Computed values

Calculations on the (110) surface of Sc₄RuPd₃ (P4/mmm) (9.1 Å film) with r2SCAN yield an electron work function of 3.81 eV.
Calculations on the (100) surface of HfNiGe (Pnma) (9.7 Å film) with PBEsol yield an electron work function of 4.60 eV.
With PBEsol, we obtain for a (110) slab of HfPtPb (about 11 Å thick, with Si for the outermost Pb) an electron work function of 4.09 eV.
Calculations on the (110) surface of YPtPdIn (F4̄3m) (7.1 Å film) with r2SCAN yield an electron work function of 3.73 eV.
Calculations on the (101) surface of Ta2Rh2In (I4/mmm) (9.3 Å film) with HISS yield an electron work function of 4.15 eV.
With r2SCAN+SOC, we obtain for the (010) surface of Mo₂C (Pnnm) (13.0 Å film) an electron work function of 3.72 eV. Measurements on Mo2C (phase not stated) find a work function of 4.74 eV.
With HISS, we obtain for the (001) surface of Zr₆NbRh₅ (Immm) (20.6 Å film) an electron work function of 4.05 eV.
With PBEsol, we obtain for the (112̄0) surface of Na₂TaVSe₄ (P6̄m2) (3.5 Å film) an electron work function of 4.07 eV.
Calculations on the (001) surface of NbRuP (Pnma) (14.3 Å film) with HSEsol yield an electron work function of 4.00 eV.
With HSE12s, we obtain for the (110) surface of Ti₂Nb₂In (C2/m) (12.7 Å film) an electron work function of 3.65 eV.
With PBEsol, we obtain for the (110) surface of Rh2CoAl (Fm-3m) (6.3 Å film) an electron work function of 4.91 eV.
With LDA, we obtain for the (111) surface of Ni₃Sb (Pm3̄m) (8.5 Å film) an electron work function of 4.86 eV.